First-principles data

compound; system; functional; remark; result
sapphire (aluminum oxide); Sn substituting for Al (Sn_Al), in its lowest form at each charge; DFT (r2SCAN); not checked against measurements; "trace of the relaxation volume tensor for q = +1, EF at the VBM 9.3 Å3; relaxation volume for q = +1, EF at the CBM 17.2 Å3; ∂E^f/∂ε_biax, (001) plane, tensile ε > 0, q = +1, EF = VBM -165 meV/%; dE^f/dε under [100] uniaxial tension, charge state +1, EF = EV -58 meV/%"
antipolar orthorhombic (Pbca) HfO2 with Al on 3.12% of the cation sites and F on 1.56% of the anion sites; stress-free, one quasi-random Hf31AlO63F cell; r2SCAN+rVV10; -; "effective coordination number (ECN) of F 2.6; average bond length of F 2.216 Å"